According to DFT (PBEsol), Va_{Ni}^0 (12-fold site) in VNi5In (#123) (28-atom cell) has a N(E) within ~0.4 eV of EF of 0.711 states/eV per atom.
According to DFT (PBEsol), C_{i}^0 in HfZrCS (#164) (32-atom cell) has a N(E) within ~0.4 eV of EF of 0.248 states/eV per atom.